{"formula": "α-cristobalite silica", "case": "uniaxial strain ∥ [110]: +2%", "xc": "DFT-PBEsol", "reciprocal of the direction-averaged inverse hole effective mass [m0]": 1.691, "elastic strain energy [meV/atom]": 0.540, "longitudinal stress in uniaxial tension (+) or compression (−) [GPa]": 1.040}
{"formula": "monoclinic ordered W₀.₇₅Mo₀.₂₅S₁.₅Te₀.₅", "sg": "#6", "xc": "GLLB-SC", "reciprocal of the direction-averaged inverse hole effective mass [m0]": 0.925}